DFT results

Task: estimate the r2SCAN result for the (010) face of VNaCs2O4 (space group P2_1/m) (12.3 Å film).
Answer: ionization energy 5.29 eV

Task: estimate the r²SCAN+rVV10 result for the (100) surface of BiMnO3 (space group Pnma) (11.2 Å film).
Answer: ionization energy 5.10 eV

Task: estimate the r2SCAN result for the (110) face of SrGeN2 (space group I-42d) (6.0 Å film).
Answer: ionization energy 3.98 eV

Q: What does r2SCAN give for the (11-20) surface of TlPtAsO6 (space group P312) (10.2 Å film)?
A: The ionization energy is 7.08 eV.